orthorhombic InGa2N3 (Cmc21) was studied in r2SCANh, where its calculated least direct gap equals 2.10 eV, its calculated band gap with spin-orbit coupling equals 2.09 eV, its density equals 6.56 g/cm³ and its energy above competing phases equals 12 meV/atom.

tetragonal MnGa2GeN4 (I-42m) was studied in HSE, where its calculated least direct gap equals 2.39 eV and its calculated band gap with spin-orbit coupling equals 2.37 eV.

Within HSE, tetragonal K4(O2)Br2 (I4/mmm) is found to have a calculated least direct gap of 3.38 eV.

MoBO3 (Cmcm) was studied in r2SCAN+U, where its calculated least direct gap equals 3.56 eV and its calculated band gap with spin-orbit coupling equals 3.48 eV.

monoclinic Rb3NaLuTaO6 (C2) was studied in r2SCANh, where its calculated least direct gap equals 5.19 eV, its density equals 6.54 g/cm³ and its energy above competing phases equals 61 meV/atom.

Sc3InO6 (Ia-3) was studied in HSE, where its calculated least direct gap equals 4.76 eV.

Within HSE, cubic Sr6Sn2NH (Fm-3m) is found to have a calculated least direct gap of 0.54 eV.

Within HSE, tetragonal ordered GaSb0.5P0.5 (I-42d) is found to have a calculated least direct gap of 1.61 eV.

Within HSE, Ru2VIn (Fm-3m) is found to have a calculated least direct gap of 0.89 eV.

Within HSE, SiTe2 (Ibam) is found to have a calculated least direct gap of 1.51 eV, a density of 3.87 g/cm³ and an energy above competing phases of 15 meV/atom. Experiment gives SiTe2 (phase not stated) a density of 4.39 g/cm³.

Within HSE, trigonal KCu2ScB2S6 (P-3) is found to have a calculated least direct gap of 2.78 eV, a density of 2.66 g/cm³ and an energy above competing phases of 34 meV/atom.

rhombohedral HfV(BO3)2 (R-3) was studied in r2SCAN+U, where its calculated least direct gap equals 2.34 eV and its calculated band gap with spin-orbit coupling equals 2.30 eV.

orthorhombic K3BaPr4CuSeS8 (Pmm2) was studied in HSE (remark: 4f levels left out), where its calculated least direct gap equals 0.95 eV.

orthorhombic K3Cu2MgF9 (Cmcm) was studied in HSE, where its calculated least direct gap equals 4.28 eV.

Within HSE, orthorhombic Ca2PbGeTe4 (Cmmm) is found to have a calculated least direct gap of 1.20 eV.

rhombohedral Pb6TeO12 (R3) was studied in HSE, where its calculated least direct gap equals 2.15 eV and its calculated band gap with spin-orbit coupling equals 2.04 eV.